## Ge8SiSn7 (space group P1), Sb on the Ge site (site 2 of 8), on 1 of 16 sublattice sites
HSE06 results
computed occupied-unoccupied gap: 0.000 eV

## Al3As7Ga2In2 (space group Cm), Cd on the Al site (site 3 of 3), on 1 of 9 sublattice sites
PBEsol results
computed occupied-unoccupied gap: 0.000 eV

## CGe7Si8 (space group Cm), B on the Si site (site 6 of 6), on 1 of 24 sublattice sites
HSE06 results
computed occupied-unoccupied gap: 0.000 eV

## In4P2AsSb (space group Cm), Se substituting for As (site 2 of 2), 1 in 6
HSE06 results
computed occupied-unoccupied gap: 0.000 eV